First-principles data

crystal  symmetry  theory  result
Cs3Cu3Ta2S8  C2  r2SCAN+rVV10  energy of formation -1.17 eV per atom
C22H32CuF2N4O6  P-1  r2SCAN+rVV10  energy above hull 185 meV/atom; cohesive energy 4.63 eV/atom; density 1.64 g/cm³
PtCrSbO6  P42nm  r2SCAN+U  mean Bader basin volume (Pt) 12.3 Å³; mean Bader basin volume (Cr) 7.7 Å³; mean Bader basin volume (Sb) 9.0 Å³; mean Bader basin volume (O) 11.4 Å³
ordered ZrBr1.5Cl1.5  Pm  r2SCAN+rVV10  mean electron mass 2.00 electron masses